Calculated properties

cubic NbBiK₂O₆ (space group Fm3̄m, cubic) by PW91 (remark: doubtful) → harmonic average of the effective mass of holes over crystal directions 1.448 mₑ